{"compound": "(11-20)-oriented CdAs2O6 surface", "space_group": "#162", "system": "thickness t = 7.3 Å", "method": "PET-MAD-S 1.6 (machine-learned potential)", "E_surf [J/m²]": 1.2}